Computed values

We ran DFT (r2SCAN) on an interstitial C solute at the asymmetric Σ75 CSL boundary (3 -4 0)/(2 -11 10) (misorientation angle 52.2°) in CsCl-structure RuAl (number 89 of 125 candidate sites, most stable first, ranked by a machine-learned force field, solute areal density 0.75 nm⁻²) (remark: not checked against measurements) and found that its segregation energy from its most stable site in bulk RuAl (negative if bound) is 0.61 eV.